[r2SCAN with semicore states] amorphous InGaZnO_x (In/Ga/Zn molar ratio 1/1/2), In atom (bonded to 6 O at 2.12 to 2.24 Å), no defects, quench #5 (remark: such values missed their lab check, which had only other elements; a learned potential made the glass): quadrupole coupling C_Q of ¹¹⁵In = 154 MHz
[LAK on r2SCAN geometries] amorphous InGaZnO4 of low density (5.53 g/cm³), In atom (bonded to 5 O; 2.90 Å from the defect) at interstitial H (charge -1; as a hydroxyl; nearest metals Ga at 2.6 Å, Ga at 2.7 Å, Zn at 2.8 Å, In at 2.9 Å and In at 3.0 Å) (remark: such values missed their lab check, which had only other elements; a learned potential made the glass; metals trap two of the electrons, and in HSE06 such forms are almost never as stable as charge +1; includes a lasting rearrangement of the glass): quadrupole coupling C_Q of ¹¹⁵In = 192 MHz
[r2SCAN meta-GGA] amorphous In2O3, In atom (bonded to 6 O; 3.91 Å from the defect) at an O vacancy (charge +2; the missing O was bonded to 3 In; nearest metals In at 2.1 Å, In at 2.1 Å, In at 2.3 Å, In at 3.5 Å and In at 3.6 Å) (remark: such values missed their lab check, which had only other elements; a learned potential made the glass; includes a lasting rearrangement of the glass): quadrupole coupling C_Q of ¹¹⁵In = 214 MHz, field-gradient asymmetry η = 0.40
[r2SCAN with semicore states] amorphous InZnO_x (In/Zn = 1/3), In atom (bonded to 5 O at 2.07 to 2.20 Å), no defects, quench #1 (remark: such values missed their lab check, which had only other elements; a learned potential made the glass): quadrupole coupling C_Q of ¹¹⁵In = 204 MHz
[r2SCAN meta-GGA] amorphous In-Ga-Zn oxide (In:Ga:Zn = 2:1:3), In atom (bonded to 5 O; to 6 O without the defect; 2.45 Å from the defect) at an O vacancy (charge 0; the missing O was bonded to 2 In, 1 Ga and 1 Zn; nearest metals Ga at 1.7 Å, In at 2.1 Å, In at 2.4 Å, Zn at 2.7 Å and Zn at 2.9 Å) (remark: such values missed their lab check, which had only other elements; a learned potential made the glass; it may ionize in a larger cell): quadrupole coupling C_Q of ¹¹⁵In = -253 MHz, field-gradient asymmetry η = 0.78
[HSE06 on r2SCAN geometries] amorphous InGaZnO_x (In/Ga/Zn molar ratio 10/1/1), In atom (bonded to 5 O; 3.08 Å from the defect) at interstitial H (charge -1; as a hydroxyl; nearest metals Ga at 2.4 Å, In at 2.8 Å, In at 3.0 Å, In at 3.1 Å and In at 3.1 Å) (remark: such values missed their lab check, which had only other elements; a learned potential made the glass; metals trap two of the electrons, and in HSE06 such forms are almost never as stable as charge +1; includes a lasting rearrangement of the glass): quadrupole coupling C_Q of ¹¹⁵In = 145 MHz
[HSE06 on r2SCAN geometries] amorphous InGaO_x (In/Ga = 3/1), In atom (bonded to 6 O; 3.88 Å from the defect) at an O vacancy (charge +2; the missing O was bonded to 4 In and 1 Ga; nearest metals Ga at 2.2 Å, In at 2.2 Å, In at 2.4 Å, In at 2.5 Å and In at 2.6 Å) (remark: such values missed their lab check, which had only other elements; a learned potential made the glass; includes a lasting rearrangement of the glass): quadrupole coupling C_Q of ¹¹⁵In = 241 MHz
[HSE06 on r2SCAN geometries] amorphous In-Ga-Zn oxide (In:Ga:Zn = 2:1:1), In atom (bonded to 6 O; 3.95 Å from the defect) at an O vacancy holding one H (charge +1; as H on metal; the missing O was bonded to 1 In, 1 Ga and 1 Zn; nearest metals Zn at 1.7 Å, In at 2.1 Å, Ga at 2.5 Å, Ga at 3.0 Å and Zn at 3.6 Å) (remark: such values missed their lab check, which had only other elements; a learned potential made the glass; includes a lasting rearrangement of the glass): quadrupole coupling C_Q of ¹¹⁵In = -159 MHz
[r2SCAN meta-GGA] amorphous InZnO_x (In/Zn = 5/1), In atom (bonded to 6 O at 2.09 to 2.52 Å), no defects, quench #1 (remark: such values missed their lab check, which had only other elements; a learned potential made the glass): quadrupole coupling C_Q of ¹¹⁵In = 319 MHz, field-gradient asymmetry η = 0.42
[HSE06 on r2SCAN geometries] amorphous InGaZnO_x (In/Ga/Zn molar ratio 3/1/2), In atom (bonded to 5 O; 3.56 Å from the defect) at an O vacancy (charge +2; the missing O was bonded to 1 In, 1 Ga and 2 Zn; nearest metals Zn at 2.0 Å, Zn at 2.3 Å, In at 2.6 Å, Ga at 2.6 Å and In at 3.3 Å) (remark: such values missed their lab check, which had only other elements; a learned potential made the glass): quadrupole coupling C_Q of ¹¹⁵In = 208 MHz
[HSE06 on r2SCAN geometries] amorphous InGaZnO_x (In/Ga/Zn molar ratio 2/2/1), In atom (bonded to 6 O at 2.10 to 2.31 Å), no defects, quench #4 (remark: such values missed their lab check, which had only other elements; a learned potential made the glass): quadrupole coupling C_Q of ¹¹⁵In = 154 MHz
[HSE06 on r2SCAN geometries] amorphous InGaZnO_x (In/Ga/Zn molar ratio 3/1/1), In atom (bonded to 4 O; to 5 O without the defect; 2.77 Å from the defect) at interstitial H (charge -1; as H on metal; nearest metals In at 1.8 Å, In at 2.2 Å, Ga at 2.6 Å, In at 2.8 Å and In at 3.4 Å) (remark: such values missed their lab check, which had only other elements; a learned potential made the glass; usually not the lowest form at this charge; includes a lasting rearrangement of the glass): quadrupole coupling C_Q of ¹¹⁵In = 168 MHz
[HSE06 on r2SCAN geometries] amorphous InGaZnO_x (In/Ga/Zn molar ratio 4/1/1), In atom (bonded to 5 O; 3.90 Å from the defect) at interstitial H (charge -1; as a hydroxyl; nearest metals In at 2.3 Å, Zn at 2.4 Å, In at 2.6 Å, In at 2.7 Å and In at 3.4 Å) (remark: such values missed their lab check, which had only other elements; a learned potential made the glass; it may ionize in a larger cell; metals trap two of the electrons, and in HSE06 such forms are almost never as stable as charge +1; includes a lasting rearrangement of the glass): quadrupole coupling C_Q of ¹¹⁵In = -217 MHz
[r2SCAN with semicore states] amorphous InGaZnO_x (In/Ga/Zn molar ratio 5/1/3), In atom (bonded to 6 O at 2.12 to 2.35 Å), no defects, quench #1 (remark: such values missed their lab check, which had only other elements; a learned potential made the glass): quadrupole coupling C_Q of ¹¹⁵In = -166 MHz
[r2SCAN with semicore states] amorphous InZnO_x (In/Zn = 1/2), In atom (bonded to 5 O at 2.06 to 2.19 Å), no defects, quench #2 (remark: such values missed their lab check, which had only other elements; a learned potential made the glass): quadrupole coupling C_Q of ¹¹⁵In = 157 MHz
[LAK on r2SCAN geometries] amorphous InGaZnO_x (In/Ga/Zn molar ratio 2/3/1), In atom (bonded to 6 O; 3.01 Å from the defect) at interstitial H (charge -1; as H on metal; nearest metals Zn at 1.6 Å, Ga at 1.9 Å, Zn at 2.3 Å, Ga at 2.8 Å and Ga at 3.0 Å) (remark: such values missed their lab check, which had only other elements; a learned potential made the glass; usually not the lowest form at this charge): quadrupole coupling C_Q of ¹¹⁵In = 114 MHz
[r2SCAN meta-GGA] amorphous InGaO_x (In/Ga = 2/1), In atom (bonded to 5 O and 1 H; to 6 O without the defect; 1.98 Å from the defect) at an O vacancy holding one H (charge +1; as H on metal; the missing O was bonded to 2 In and 1 Ga; nearest metals Ga at 1.9 Å, In at 2.0 Å, In at 2.1 Å, Ga at 3.4 Å and In at 3.6 Å) (remark: such values missed their lab check, which had only other elements; a learned potential made the glass; the sign means little, as η is near 1): quadrupole coupling C_Q of ¹¹⁵In = -270 MHz, field-gradient asymmetry η = 0.95